Calculated properties

crystal	space group	case	theory	remark	result
orthorhombic GaScRbF7	Amm2	-	DFT-r2SCAN	-	shear modulus (VRH average) 37.81 GPa; polycrystalline Young's modulus (Hill) 99.84 GPa; polycrystalline Poisson's ratio ν (Hill average) 0.320; v_L (polycrystal) 5.901 km s⁻¹; shear sound speed (polycrystalline) 3.035 km s⁻¹; elastic Debye temperature θ_D 425.2 K
tetragonal Ga3AlCu8Y2	P-4m2	-	DFT-r2SCAN	doubtful	k at 589 nm 3.005
orthorhombic Sc2SiGeO7	Imma	-	DFT-PBEsol	-	heat of formation -2.96 eV/atom
tetragonal Ni4HfP2	P4_2/mnm	neutral P_Ni defect, periodic cell with 28 atoms	TM	-	DOS near E_F (about ±0.4 eV) 0.586 states/eV per atom
SrPb4Se4S	Immm	-	BEEF-vdW	-	enthalpy of mixing ΔH_mix from the Immm end members SrPb4Se5 and SrPb4S5 2.253 meV/atom
MgNiP	P4/nmm	Al substituting for Mg, 1 in 16	SG4	-	substitution energy 0.46 eV
rhombohedral BiSnCa2O6	R3	neutral Bi_Ca defect (site 1 of 2), periodic cell with 30 atoms	DFT-HSE06	-	DOS near E_F (about ±0.4 eV) 0.033 states/eV per atom
tetragonal NiIr3Si2	P-4m2	-	DFT-HSE06	-	DOS near E_F (about ±0.4 eV) 0.398 states/eV per atom